DD-r2SCANH run on MgCuP in F-43m, neutral Cu antisite on the Mg site (CuMg), calculated in a cell of 24 atoms finished: theoretical largest Eg near the Fermi energy = 1.051 eV, theoretical energy gap between occupied and unoccupied states = 0.000 eV